Simulation summary

MoGe3S4Se4 (P3m1); PET-OMat-S (machine-learned potential) (remark: doubtful: it includes the strain energy of another functional's geometry); formation energy -0.20 eV per atom
Pb3ZnSe2Te2 (#25); MS-B86bl (remark: doubtful: it includes the strain energy of another functional's geometry); formation energy -0.37 eV per atom
InAlB2As4 (#121); r2SCAN; formation energy -0.02 eV per atom
Sn3S2Se2Te2 (#156), ordered P3m1 structure with 0% unlike-atom pairs; rev-vdW-DF2; formation energy -0.27 eV per atom